## Zr4C3O (Cmmm)
r2SCAN results
electron-phonon interaction constant λ_el-ph: 0.40
relative contribution of the three lowest phonon branches to λ: 14 %
superconducting T_c: 0.63 K
T_c^aniso: 0.68 K
McMillan T_c: 0.75 K
Allen–Dynes T_c: 0.76 K